[r2SCAN] Zn2Al2S5 (P21): E_hull = 15 meV/atom, E_coh = 3.91 eV/atom, mass density = 3.06 g/cm^3
[r2SCAN] Ra2MgRuO6 (Fm-3m): formation energy per atom = -2.3 eV/atom